Simulation summary

Compound; Case; Functional; Remark; ²⁹Si HFC A_xx (principal value of smallest magnitude) [MHz]; ²⁹Si A-tensor principal component of second-largest magnitude [MHz]; Silicon-29 hyperfine interaction along the principal axis of strongest coupling [MHz]
c-silicon; Co interstitial paired with a substitutional Ge atom (Co_i–Ge_Si), charge +1, spin 1, about C2v symmetry, nucleus: Si with 4 Si at 2.36 to 2.39 Å and 1 Co at 2.73 Å, 2.73 Å from the atom with the most spin; HSE06; the isotropic part lacks core polarization; -5.84; -7.23; -8.49